Calculated properties

the aqueous cleavage of the Si-Si bond of Si(OSiH3)(SiH3)(OH)-SiH3 (a cluster model of silicon with oxygen) by F⁻, 3 further explicit waters, etchant at 1 mol/L, associative path | PBE0-D3(BJ)/SMD//B3LYP-D4 (remark: this method missed its lab check; no saddle was found, so a constrained structure stands in for it; in ωB97M-V/SMD it lies below a neighboring minimum, so is no barrier from that side) | relative Gibbs energy of TS1 (Si-F formation, 25 °C, separated reactants taken as zero): 30.3 kJ/mol
Si-Si bond oxidation of SiH(OSiH3)2-SiH3 (cluster model of silicon's native oxide) by H2O2 with NH3 in aqueous solution, 3 further explicit waters, etchant at 1 mol/L, its parts already together, multistep oxidation | r2SCAN-D4/SMD//B3LYP-D4 (remark: this method missed its lab check; no saddle was found, so a constrained structure stands in for it) | relative Gibbs energy of TS1 (Si-O formation, 25 °C, separated reactants taken as zero): 50.2 kJ/mol
the aqueous oxidation of the Ge-Si bond of Ge(SiH3)2(OH)-SiH3 (a cluster model of SiGe) by H2O2, 3 further explicit waters, etchant at 1 mol/L, multistep oxidation | PBE0-D3(BJ)/SMD//B3LYP-D4 (remark: this method missed its lab check; in ωB97M-V/SMD it lies below a neighboring minimum, so is no barrier from that side) | Gibbs free energy of the first transition state (Si-O bond formation and 2 H transfers) relative to the separated reactants at 25 °C: 68.7 kJ/mol | relative Gibbs energy of TS2 (hydrogen transfer, 25 °C, separated reactants as zero): 68.7 kJ/mol
Si-O bond breaking by OH⁻(aq) in SiO2 modeled as a SiF3-OSi(OH)3 cluster, 4 further explicit waters, etchant at 1 mol/L, associative path | LC-ωPBE-D3(BJ)/SMD//B3LYP-D4 (remark: this method missed its lab check; the vibrations don't confirm a saddle) | relative Gibbs energy of TS1 (Si-O formation, 25 °C, separated reactants taken as zero): -16.4 kJ/mol
rupture of the Al–O linkage in [Al(OH)3-OSi(OH)3]⁻, a cluster model of aluminum silicate, on reaction with HF2⁻ under aqueous conditions, 3 further explicit waters, etchant at 1 mol/L, a path on which the metal first binds the new group | PBE0-D3(BJ)/SMD//B3LYP-D4 (remark: this method missed its lab check; continuum solvation is poor at so high a charge; includes the metal's uptake of water; the metal may hold too few waters; forms with a further bridge, which can be much lower, were left out) | ΔG‡(TS1) vs. separated reactants (Al–F formation + H transfer, 25 °C): 30.8 kJ/mol | ΔG_TS2 relative to the free reactants (Al-F bond forming, T = 25 °C): -9.0 kJ/mol
Si-O bond breaking by H3PO4(aq) in SiO2 modeled as a Si(OSiH3)F2-OSiH3 cluster, 2 further explicit waters, etchant at 1 mol/L, associative path | PBE0-D3(BJ)/SMD//B3LYP-D4 (remark: this method missed its lab check; in ωB97M-V/SMD it lies below a neighboring minimum, so is no barrier from that side) | relative Gibbs energy of TS1 (Si-O formation, 25 °C, separated reactants taken as zero): 28.5 kJ/mol | relative Gibbs energy of TS2 (hydrogen transfer, 25 °C, separated reactants as zero): 49.5 kJ/mol
F⁻-induced Ge-Ge bond breaking in GeH2(GeH3)-GeH3 (a germanium cluster model) in water, 2 further explicit waters, etchant at 1 mol/L, direct path with no adduct | ωB97M-V/SMD//B3LYP-D4 (remark: this method missed its lab check; no saddle was found, so a constrained structure stands in for it; in ωB97M-V/SMD it lies below a neighboring minimum, so is no barrier from that side) | free energy of activation for step 1 (Ge-Ge bond rupture with Ge-F bond formation) relative to the separate reactants at 25 °C: 119.3 kJ/mol
Ti-O bond breaking by HF(aq) in TiO2 modeled as a Ti(OH)3-OTi(OH)3 cluster, 1 further explicit water, etchant at 1 mol/L, a path on which the metal first binds the new group | ωB97M-V/C-PCM//B3LYP-D4 (remark: this method missed its lab check; in ωB97M-V/SMD it lies below a neighboring minimum, so is no barrier from that side; includes the metal's uptake of water; the metal may hold too few waters; forms with a further bridge, which can be much lower, were left out) | ΔG‡(TS1) vs. separated reactants (Ti–F formation + H transfer, 25 °C): 6.6 kJ/mol
the aqueous oxidation of the Ga-As bond of Ga(OH)2(H2O)-AsH2 (a cluster model of GaAs) by Cl2, 3 further explicit waters, etchant at 1 mol/L, multistep oxidation | PBE0-D3(BJ)/SMD//B3LYP-D4 (remark: this method missed its lab check; no saddle was found, so a constrained structure stands in for it; in ωB97M-V/SMD it lies below a neighboring minimum, so is no barrier from that side; includes the metal's uptake of water; the metal may hold too few waters) | Gibbs free energy of the 1st TS referenced to reactants at infinite separation, As–Cl forming and Cl–Cl cleaving, T = 25 °C: 4.6 kJ/mol
Si–Ge bond oxidation by aqueous H2O2/HF in the SiH3-GeH3 cluster model of SiGe, 3 further explicit waters, etchant at 1 mol/L, its parts already together, multistep oxidation | ωB97M-V/C-PCM//B3LYP-D4 (remark: this method missed its lab check; in ωB97M-V/SMD it lies below a neighboring minimum, so is no barrier from that side) | Gibbs free energy of the first transition state (Si-O bond formation and 4 H transfers) relative to the separated reactants at 25 °C: 109.5 kJ/mol
Si-Si bond oxidation of SiH(OSiH3)(SiH3)-SiH3 (cluster model of silicon's native oxide) by H2O2 with HF in aqueous solution, 3 further explicit waters, etchant at 1 mol/L, its parts already together, multistep oxidation | LC-ωPBE-D3(BJ)/SMD//B3LYP-D4 (remark: this method missed its lab check; in ωB97M-V/SMD it lies below a neighboring minimum, so is no barrier from that side) | Gibbs free energy of the first transition state (Si-O bond formation and 2 H transfers) relative to the separated reactants at 25 °C: 68.2 kJ/mol
Si-H bond scission in SiF3-H by HF2⁻ with NH4⁺ in water, 3 further explicit waters, etchant at 1 mol/L, its parts already together, associative path | PBE0-D3(BJ)/SMD//B3LYP-D4 (remark: this method missed its lab check; no saddle was found, so a constrained structure stands in for it) | ΔG‡(TS1) vs. separated reactants (Si–O formation + H transfer, 25 °C): 33.8 kJ/mol